Computed values

Tellurium substituting for chlorine in KO2Cl (Cmcm) (1 of 8 replaced) was studied in optB86b-vdW (remark: doubtful: it includes the strain energy of another functional's geometry), where its substitution energy E_sub equals -1.32 eV.
Ba2LaAcO4I2 (Amm2) was studied in optPBE-vdW (remark: doubtful), where its orientationally averaged effective hole mass (harmonic average) equals 2.233 mₑ.